Computed values

Calculations on the C + Ne system (two neutral atoms in free space) (lowest-energy spin-unrestricted solution found) with scalar-relativistic r2SCAN yield an expectation value of S² (1.3 Å apart) of 2.02, an expectation value of S² (1.4 Å apart) of 2.02, an expectation value of S² (1.5 Å apart) of 2.02, an expectation value of S² (1.6 Å apart) of 2.02, an expectation value of S² (1.8 Å apart) of 2.01 and an expectation value of S² (2 Å apart) of 2.01.

Calculations on the Se + Pt system (two neutral atoms in free space) (lowest-energy spin-unrestricted solution found) with scalar-relativistic r2SCAN yield an expectation value of S² (0.8 Å apart) of 0.00, an expectation value of S² (0.9 Å apart) of 0.00, an expectation value of S² (1 Å apart) of 2.01, an expectation value of S² (1.1 Å apart) of 2.01, an expectation value of S² (1.2 Å apart) of 2.01 and an expectation value of S² (1.3 Å apart) of 2.01.

Calculations on the Ca + Os system (two neutral atoms in free space) (lowest-energy spin-unrestricted solution found) with scalar-relativistic r2SCAN yield an expectation value of S² (0.3 Å apart) of 0.00, an expectation value of S² (0.35 Å apart) of 0.00, an expectation value of S² (0.4 Å apart) of 0.00, an expectation value of S² (0.45 Å apart) of 0.00, an expectation value of S² (0.5 Å apart) of 0.00 and an expectation value of S² (0.6 Å apart) of 0.00.

With scalar-relativistic r2SCAN, we obtain for the C + Na system (two neutral atoms in free space) (lowest-energy spin-unrestricted solution found) an expectation value of S² (0.7 Å apart) of 3.76, an expectation value of S² (0.8 Å apart) of 0.77, an expectation value of S² (0.9 Å apart) of 0.77, an expectation value of S² (1 Å apart) of 0.76, an expectation value of S² (1.1 Å apart) of 0.76 and an expectation value of S² (1.2 Å apart) of 0.76.

With scalar-relativistic r2SCAN, we obtain for the Co + Sr system (two neutral atoms in free space) (lowest-energy spin-unrestricted solution found) an expectation value of S² (0.25 Å apart) of 0.76, an expectation value of S² (0.3 Å apart) of 0.76, an expectation value of S² (0.35 Å apart) of 0.76, an expectation value of S² (0.4 Å apart) of 3.76, an expectation value of S² (0.45 Å apart) of 3.75 and an expectation value of S² (0.5 Å apart) of 0.81.

Calculations on the O + Sn system (two neutral atoms in free space) (lowest-energy spin-unrestricted solution found) with scalar-relativistic r2SCAN yield an expectation value of S² (0.5 Å apart) of 2.01, an expectation value of S² (0.6 Å apart) of 2.01, an expectation value of S² (0.7 Å apart) of 2.01, an expectation value of S² (0.8 Å apart) of 2.01, an expectation value of S² (0.9 Å apart) of 2.01 and an expectation value of S² (1 Å apart) of 2.00.

Calculations on the P + As system (two neutral atoms in free space) (lowest-energy spin-unrestricted solution found) with scalar-relativistic r2SCAN yield an expectation value of S² (1.8 Å apart) of 0.00 and an expectation value of S² (2 Å apart) of 0.00.

With scalar-relativistic r2SCAN, we obtain for the Xe + Tl system (two neutral atoms in free space) (lowest-energy spin-unrestricted solution found) an expectation value of S² (1.5 Å apart) of 0.76, an expectation value of S² (1.6 Å apart) of 0.76, an expectation value of S² (1.8 Å apart) of 0.76, an expectation value of S² (2 Å apart) of 0.76, an expectation value of S² (2.2 Å apart) of 0.76 and an expectation value of S² (2.4 Å apart) of 0.75.